DFT results

crystal & symmetry & theory & elastic Debye temperature [K] \\
\hline
Al4NP3 & Amm2 & GFN1-xTB (tight binding) & 479.7 \\
CsIBr2 & R-3m & AM05 & 106.5 \\
Ba2AlTaO6 & Fm-3m & r²SCAN & 528.7 \\
ordered ZnS0.8Te0.2 & Imm2 & PET-OMAD-S+D3(BJ) (machine-learned potential) & 315.8 \\
Ti4Ru3Ag & Pmmm & GGA-PBEsol & 327.6 \\
K6Ag2IBr3 & C2 & HISS & 142.3 \\
ordered Sn0.5Ge0.4Si0.1 & Imm2 & PET-MAD-S 1.6 (machine-learned potential) & 240.9 \\
SrMg2NSb & P4/mmm & GGA-PBEsol & 399.3 \\
ScCuAl2 & P4/mmm & HSE06 & 510.2 \\
Al3NPAs & Imm2 & PET-OMat-S (machine-learned potential) & 527.8 \\
Hf2ZrAg & P4/mmm & GGA-PBEsol & 259.2 \\
Cs2Sb2SeTe3 & P1 & GGA-PBEsol & 89.72 \\
MgCdZnS3 & R3m & GGA-PBEsol & 279.2 \\
AgCuAl2Te4 & I-42m & LDA & 221.3 \\
AgZnPO4 & I-4 & HSE06 & 305.4 \\
Mg2Cd3HgTe6 & P3m1 & GGA-PBEsol & 159.9 \\
ScSe & P-6m2 & GGA-PBEsol & 411.5 \\
Fr2CaH4 & I4/mmm & SOGGA & 172.0 \\
Cd2AlPO2 & Cmc2_1 & MACE-MPA-0 (machine-learned potential) & 266.8 \\
SrAg2Se2 & P-3m1 & LDA & 179.8 \\
GeSi3C3Sn & Cm & PET-OMat-S (machine-learned potential) & 631.6 \\
CsSnTe3 & P-1 & r²SCAN & 95.53 \\
Hg4SSe2Te & Cmmm & GGA-PBEsol & 165.8 \\
Na2LiH3I2ClBr3 & P1 & r²SCAN & 96.20 \\